DFT results

Compound, Method, Remark, Real part of the refractive index at 1550 nm
melt-quenched amorphous Ge18S58Sb24, r2SCAN with HSE06's shift, a learned potential made the glass, 2.648